compound  space group  case  functional  result
SrCa2OHF5  R-3m  -  r2SCAN+U, at the ground state's structure  estimated depth of the Eu²⁺ 5d level below the conduction band minimum -0.05 eV
YAlHf2O7  Cmcm  Cl on O's site  r2SCAN, against HSE06's band edges  depth of the donor charge transition level from the CBM 0.71 eV; depth of the deepest CTL from the closest band edge 0.71 eV
W2SiSe6  Aem2  -  DFT-r2SCAN  bulk modulus 20 GPa
PtAg2  Cmcm  (010) surface  r2SCAN+rVV10  γ_surf 1.40 J m⁻²